Calculated properties

Compound	Space group	Method	Remark	Result
La1 O2 Rb1	R-3m	HSE06	-	strongest infrared line in HSE06 187 cm⁻¹; strength of the strongest infrared line in HSE06 2149 km/mol per formula unit; strength per volume of all the infrared lines in HSE06 34.83 km/mol per Å³; share of the strongest infrared line in the strength of all, in HSE06 78 %; highest vibration at Γ, without the longitudinal shift, in HSE06 423 cm⁻¹
Ca1 Si1 Sr1	Pnma	HSE06	with a line 91% as strong at 190 cm⁻¹	strongest infrared line in HSE06 221 cm⁻¹